Computed values

crystal  case  functional  remark  shortest Ru–Al bond length [angstrom]  maximum Ru–Al bond length [angstrom]  length of the shortest ruthenium–ruthenium bond [angstrom]  largest bonded Ru–Ru distance [angstrom]  d(Ru–Si_ads) [angstrom]  d(Ru–Cl_ads) [angstrom]
clean RuAl(110)  surface Ru atom (bonded to 6 Al and 4 Ru, and to Si and Cl of the adsorbate; 0.2 Å above the adsorbate-free surface's top heavy atom) beside reacted SiMe3Cl (split into C2H6Si (on Ru), CH3 (on Ru) and Cl (on Al and Ru)), at a coverage of 1.00/nm²  r2SCAN+rVV10  other products may be lower  2.55  2.72  2.88  3.13  2.42  2.49